Simulation summary

amorphous InGaZnO_x (In/Ga/Zn molar ratio 4/2/3), O atom (bonded to 1 Ga and 2 Zn at 1.83 to 2.04 Å), pristine structure from quench run 5 / HSE06 on r2SCAN geometries (remark: such values missed their lab check; a learned potential made the glass) / ¹⁷O QCC (C_Q) -4.48 MHz
β-Ga$_2$O$_3$ (C2/m), point defect $\mathrm{Rh_{Ga}}$, energetically preferred configuration in each charge state / HSE06 (remark: the supercell may bias an open shell's anisotropy; not checked against measurements) / (+1/0) charge transition level above the VBM at -1.5% hydrostatic volume change 1.530 eV / (+1/0) charge transition level above the VBM at +1.5% hydrostatic volume change 1.499 eV / (+1/0) charge transition level above the VBM at -2% biaxial strain in the (001) plane 1.562 eV / (+1/0) charge transition level above the VBM at +2% biaxial strain in the (001) plane 1.373 eV / (+1/0) charge transition level above the VBM at -1% strain under uniaxial stress along [100] 1.532 eV / (+1/0) charge transition level above the VBM at +1% strain under uniaxial stress along [100] 1.495 eV
gaseous NbCl3⁻, anion of: niobium trichloride / ωB97M-V//ωB97X-D3(BJ) / lowest-energy spin multiplicity 4
the aqueous equilibrium [TiO(OH)3]⁻ + H2O ⇌ [TiO(OH)4]²⁻ + H⁺ / DLPNO-CCSD(T)/CBS//B3LYP-D4 plus ωB97M-V/SMD solvation with no outer waters and a literature proton hydration energy (remark: the same calculation in ωB97M-V/SMD missed its lab check; the method's mean absolute error on like measurements is 4.4 log units) / pKa value at 25 °C 20.4
dimerized Si(100)-(2×1) surface saturated with one Cl atom per dimer atom, PCl3 adsorbed, A = 1.18 nm² per cell / transition-state theory on HSE06-D3(BJ)//r2SCAN+rVV10 (remark: not checked against measurements) / decadic logarithm of the molecular desorption rate constant in s⁻¹ at 150 °C 12.8
non-crystalline Si$_3$N$_4$ functionalized with NH$_2$ at 4.3 groups/nm² and NH at 4.3 groups/nm², B atom (bonded to 3 F, and to N of the surface) of intact adsorbed BF3, adsorbed at a surface density of 0.86 × 10¹⁴ per cm² / PBEsol ΔSCF on r2SCAN+rVV10 geometries (remark: not checked against measurements; one small patch, and a learned potential made the glass; the surface is metastable, as it has a lower form) / boron 1s core-electron binding energy shift (ΔCEBE) from B bonded to 3 F in gaseous BF$_3$ -4.90 eV
Ga$_{0.75}$Sc$_{0.25}$N, layered hexagonal, buckling suppressed by constraint, Lu dopant on 2.08% of cation sites, zero pressure, one Ga$_{35}$Sc$_{12}$LuN$_{48}$ SQS / PBEsol (remark: not checked against measurements) / a-axis length 3.430 Å / c lattice parameter 4.568 Å
the reaction CH2OH* → CH2* + OH* on Si-terminated tetragonal WSi2(112) / harmonic transition-state theory on RPBE//rev-vdW-DF2 / log10 of the rate constant of the forward reaction in s⁻¹ at 200 °C 0.7 / log10 of the rate constant of the forward reaction in s⁻¹ at 300 °C 2.7 / log10 of the rate constant of the forward reaction in s⁻¹ at 400 °C 4.1
dissociation step *CCHCHCHCCHC → *CCHCHCHC + *CHC on the (111) facet of Ir / RPBE//rev-vdW-DF2 / activation barrier relative to the adsorbed reactant 1.52 eV
OH-terminated amorphous SiO$_2$ (4.1 OH nm⁻²), etch step (*O)2SiF2 + CH3F(g) → (*O)SiF3 + *OCH3 (CH3F breaking the Si-O back bond; once the site has reacted with 1 HF), attack on the 1.61 Å bond of the Si with pre-reaction bonds to F (1.57, 1.58 Å) and O (1.60, 1.61 Å), in a cell of 1.45 nm² / transition-state theory on HSE06-D3(BJ)//r2SCAN+rVV10 (remark: r2SCAN+rVV10 missed its lab check on barriers; one patch of a glass that a learned potential made; one site of one small amorphous model; the surface is metastable, as it has a lower form) / log10 of the reaction rate per free site in s⁻¹ from the gas phase at 1 Torr and 25 °C -35.7 / log10 of the reaction rate per free site in s⁻¹ from the gas phase at 1 Torr and 250 °C -19.7 / log10 of the reaction rate per free site in s⁻¹ from the gas phase at 1 Torr and 600 °C -10.9 / log base 10 of the per-second reaction rate constant of the adsorbed species at 25 °C -31.0 / log base 10 of the per-second reaction rate constant of the adsorbed species at 250 °C -12.8 / log base 10 of the per-second reaction rate constant of the adsorbed species at 600 °C -3.1
uncovered (110) face of molybdenum, C atom (bonded to H and 2 C, and to Mo of the surface; C-C 1.43 to 1.46 Å, C-surface Mo 2.21 Å; one of 3 alike) of intact adsorbed benzene, adsorbed at a surface density of 0.89 × 10¹⁴ per cm² / r2SCAN ΔSCF on r2SCAN+rVV10 geometries (remark: not checked against measurements) / core-level C 1s binding-energy shift (relative to C bonded to H and 2 C in gaseous C6H6, after adding the adsorbate-free surface's work function) -1.73 eV / initial-state part of the C 1s shift (relative to C bonded to H and 2 C in gaseous C6H6, after adding the adsorbate-free surface's work function) 1.21 eV / final-state (screening) part of the C 1s shift (relative to C bonded to H and 2 C in gaseous C6H6, after adding the adsorbate-free surface's work function) -2.94 eV
HfZrO4 (Pc), N on O's site, polar orthorhombic phase, Hf and Zr in alternate (001) planes, charge 0, spin 1/2, on the O site with 2 Hf and 1 Zr at a mean 2.11 Å, about C1 symmetry, nucleus: O with 2 Hf at 2.04 to 2.16 Å and 1 Zr at 2.15 Å, 2.67 Å from the atom with the most spin / PBEsol on HSE06 geometries (remark: this charge is never the stable one) / isotropic ¹⁷O HFCC -12.3 MHz / oxygen-17 anisotropic hyperfine constant b, defined by A∥ = a + 2b -9.75 MHz / ¹⁷O quadrupole coupling constant 1.49 MHz / Voronoi spin population of the atom 0.061 electrons
gas-phase dissociative electron attachment e⁻ + Mo(NtBu)2Me2 → Mo(NtBu)2Me + CH3⁻ / PBE0-D3(BJ)//ωB97X-D3(BJ) (remark: not checked against measurements) / reaction threshold energy from thermochemistry at 0 K 3.00 eV
isolated neutral Mn–Tl diatomic system, lowest-lying state found, unrestricted orbitals / scalar-relativistic MP2 (remark: unlike r2SCAN's) / net unpaired electron count at an internuclear distance of 1.2 Å 4 / net unpaired electron count at an internuclear distance of 1.3 Å 0.00 / net unpaired electron count at an internuclear distance of 1.4 Å 8 / net unpaired electron count at an internuclear distance of 1.5 Å 8 / net unpaired electron count at an internuclear distance of 1.6 Å 8 / net unpaired electron count at an internuclear distance of 1.8 Å 8
monoclinic (P21/c) ZrO2 with Mg on 3.12% of the cation sites and Ta on 6.25% of the cation sites, stress-free, one quasi-random Zr29Ta2MgO64 cell / r2SCAN / mean static relative permittivity at constant strain 20.5 / lowest principal static dielectric constant at constant strain 16.8 / middle principal static relative permittivity at fixed strain 21.5 / maximum principal value of the clamped static dielectric tensor (constant strain) 23.2
amorphous In-Ga oxide (In:Ga = 1:1), O atom (bonded to 3 In at 2.02 to 2.16 Å), defect-free, quenched sample 1 / LAK on r2SCAN geometries (remark: such values missed their lab check; a learned potential made the glass) / ¹⁷O QCC (C_Q) 5.76 MHz